DFT results

fluorinated (-111) face of monoclinic-phase HfO2 carrying 18.3 fluorine atoms per square nanometer, surface Hf atom (bonded to 3 O and 4 F, and to C of the adsorbate; 2.2 Å below the adsorbate-free surface's top heavy atom) beside intact adsorbed AlEt3, adsorbate coverage of 0.76 per nm² by r2SCAN ΔSCF on r2SCAN+rVV10 geometries (remark: its lab check passed, but had no case like this; the surface is metastable, as it has a lower form; partly dissociated, with a bond stretched by over 18%; a bond of the surface opens; less sure for a transition metal in a compound) => Hf 4f7/2 CLS in the initial-state approximation, relative to the substrate peak 0.50 eV